ordered Ta0.25Nb0.75Se2 in No. 10, under uniaxial strain of +1.5% in the [100] direction by DFT (PBE) -> DOS within ~0.4 eV of EF 0.638 states/eV per atom
CaZn3O4 in Pm by DFT (PBE) -> mass per unit volume 4.573 g/cm^3, mean NN distance 2.018 angstrom, cell parameter a 5.392 angstrom, cell length b 3.416 angstrom, unit-cell edge length c 5.918 angstrom, conventional unit cell angle β 90.69 °
titanium orthosilicate (TiSiO4) in No. 113 by SevenNet-0 (machine-learned potential) -> bulk modulus K 244 GPa
hexagonal tungsten trioxide in No. 191 by DFT-LDA -> bulk modulus K 194 GPa; vs experimental value: WO3 (P21/c): bulk modulus = 27 GPa